{"compound": "Mo2S3Te", "system": "sheet", "method": "DFT-r2SCAN", "remark": "doubtful", "ionization potential [eV]": 5.15}